| Formula | Space group | Theory | D_calc [g/cc] | Atomisation energy per atom [eV/atom] |
|---|---|---|---|---|
| lanthanum gadolinium yttrium oxide (La2GdYO6) | #6 | r²SCAN | 6.81 | 7.01 |